Calculated properties

* MgH2F4 (P21/c), orbitals: F H Mg: r2SCAN+rVV10 monolayer CBM F(p) fraction 4 %, H s contribution to the monolayer conduction band minimum 21 %, Mg s contribution to the monolayer conduction band minimum 45 %